Computed values

With HSE06, we obtain for Cs₃KAu₂AsP [Pm] a calculated E_g (direct) of 1.495 eV. With rev-vdW-DF2, we obtain for intermetallic Mg₃CuGa₂Al₃ [P6̄2m] a density of states N(E) averaged over approximately E_F ± 0.2 eV of 0.306 states/eV per atom. Calculations on MgHg2Cd2S5 [Imm2] with PBEsol yield a lowest optical-branch frequency at the BZ center (negative for an imaginary mode) of 24.22 cm-1. With optB86b-vdW, we obtain for calcium yttrium tin oxide (CaY₂SnO₆) [R3] (+4.5% biaxial strain in (101̄0), no Poisson relaxation) a calculated bandgap energy of 3.2 eV. Calculations on NaIn₃Sb₂Te₂ [P4̄m2] with r2SCAN+SOC yield a calculated E_g (direct) of 0.295 eV. Calculations on copper thallium selenide (CuTlSe₂) [I4̄2d] (keeping the CuInSe₂ lattice) with LDA yield a lowest optical-branch frequency at the BZ center (negative for an imaginary mode) of 34.43 cm-1. With HSE06, we obtain for Ta3InC [Cmcm] a calculated bandgap energy of 0.0 eV. With r2SCAN, we obtain for InTe [Immm] a density of 6.691 g/cm^3, a mean nearest-neighbour distance of 2.928 Å, a unit-cell edge length a of 4.402 Å, a cell length b of 4.484 Å, a c lattice constant of 12.19 Å and a mean bond length between the Te site and its 3 nearest neighbours of 3.075 Å. In the lab, InTe (I4/mcm) shows a density of 6.29 g/cm³ (298 K).